Computed values

formula  space group  case  method  remark  result
Na3As-type Rb3Sb  -  -1.2% (0001) biaxial strain  CHGNet 0.3.0 (machine-learned potential)  -  volume 49.4 Å³/atom
W2Sn2Se7Te  P3m1  -  rev-vdW-DF2  -  volume 23.7 Å³/atom
CdCo2O3  C2/m  +1% biaxial strain in the (001) plane  PET-OMat-S (machine-learned potential)  doubtful  energy relative to the unstrained cell 1.552 meV/atom; mean in-plane stress, positive in tension 2.296 GPa
Pb2HfSnO6  Pmm2  -  MACE-MPA-0 (machine-learned potential)  -  lowest optical phonon at the zone centre (negative if imaginary) -62.03 cm⁻¹
PtGeNi2Si4  P2/m  -  DFT (PBE)  -  density of states within about 0.2 eV of the Fermi level 0.358 states/eV per atom
TiSTe  -  two-dimensional structure, uniaxial strain of -1.5% in the sheet plane, transverse to the shortest primitive vector  rSCAN  -  density of states within about 0.2 eV of the Fermi level 0.276 states/eV per atom
LiAsF6  R-3  +2% (10-10) biaxial strain  HSE06@PBE  -  calculated smallest direct gap 7.367 eV
SiGe  Cm  -  DFT (PBEsol)  -  density 3.899 g/cm³; mean distance to the nearest neighbour 2.381 Å; lattice constant a 7.861 Å; lattice constant b 7.857 Å; lattice constant c 6.803 Å; β of the conventional cell 125.2 °
CdTiO3  R3c  on the lattice of CdZrO3  DFT (PBEsol)  -  mean distance to the nearest neighbour 1.944 Å; mean distance from the Ti site to its 6 nearest neighbours 2.099 Å
cadmoselite (CdSe)  -  [11-20], [1-100] shear strain component = +0.75%  bond-order (force field)  -  lowest optical phonon at the zone centre (negative if imaginary) 53.53 cm⁻¹
TiSiO4  Cmmm  -  SCAN  doubtful: it includes the strain energy of another functional's geometry  formation energy -3.11 eV/atom
TaMo3Se8  Imm2  +0.5% (010) biaxial strain  GFN1-xTB (tight binding)  -  volume 19.7 Å³/atom